Simulation summary

According to PBE+SOC, InAl2N3 (space group P3m1) has a calculated band gap of 1.2 eV.